Compound  Space group  Case  Functional  Calculated direct band gap [eV]
fluorine  I4/m, tetragonal  -  PBEsol+D3(BJ)  2.565
Cs3MoO3H3  R3  -1% uniaxial strain along [1-100]  DFT-PBEsol  2.892